At the LDA level, Pb3Nb2TiMg6 (C2/m) (remark: doubtful: it includes the strain energy of another functional's geometry) shows an energy of mixing from Mg2TiPb and Mg2NbPb in the P4/mmm structure of -2.848 meV/atom.